rev-vdW-DF2 gives the band of the rock of CH3 bonded to Si (mixed with the antisymmetric Si-C stretch of CH3 bonded to Si; the 2nd highest in wavenumber of 3 such; 2 modes per cell) at the reacting site before the step O-SiMe3* + InMe3 → O-InMe2* + SiMe4 (earlier: SiMe3(NMe2) binds at O-H and loses NMe2 as HNMe2) on (101) surface of α-cristobalite SiO2 with 4.9 Q³ silanols/nm² (1.6 nm² cell) (remark: such values missed their lab check in r2SCAN+rVV10) a harmonic wavenumber (intensity-weighted mean) of 748 cm-1.